DFT results

HSE06 predicts that Ca2BiO2(AsO4) (space group Cmc21) has an E_f of -2.2 eV per atom.
r2SCAN+rVV10 gives orthorhombic RbPrCdTe3 (space group Cmcm, No. 63) an E_f of -1.3 eV per atom.
r2SCAN+rVV10 predicts that orthorhombic BaB4S7 (space group Pmn21, No. 31) has an E_f of -0.9 eV per atom.
r2SCAN predicts that orthorhombic Pr2Zr3O8Cl2 (space group Pbcn, No. 60) has an E_f of -3.5 eV per atom.
r2SCAN predicts that α-VIr (space group Cmmm) has an E_f of -0.6 eV per atom.
r2SCAN+U gives triclinic Zn4Cr3P8O28Te (space group P1, No. 1) an E_f of -2.2 eV per atom.
B3LYP predicts that monoclinic Zn16O15Te (space group Cm, No. 8) has an E_f of -1.5 eV per atom.
HSE06 predicts that monoclinic BaSn(AsO4)2 (space group C2/m, No. 12) has an E_f of -1.8 eV per atom.
r2SCAN predicts that tetragonal HfWRe (space group I4mm, No. 107) has an E_f of -0.2 eV per atom.
r2SCAN gives orthorhombic MoCoP (space group Pnma, No. 62) an E_f of -0.6 eV per atom.
r2SCAN+rVV10 predicts that rhombohedral Cs2PdAg2 (space group R-3m, No. 166) has an E_f of 0.0 eV per atom.
r2SCAN gives tetragonal HfZrCo4B4 (space group P4/mmm, No. 123) an E_f of -0.6 eV per atom.
HSE06 gives orthorhombic HfSnO4 (space group Cmmm, No. 65) an E_f of -2.6 eV per atom.
r2SCAN predicts that hexagonal ScMoGe (space group P-62m, No. 189) has an E_f of -0.4 eV per atom.
r2SCAN+rVV10 gives CuTeSeCl (space group P21/c) an E_f of -0.4 eV per atom.
r2SCAN predicts that orthorhombic Dy4Sb3Se (space group Cmmm, No. 65) has an E_f of -1.6 eV per atom.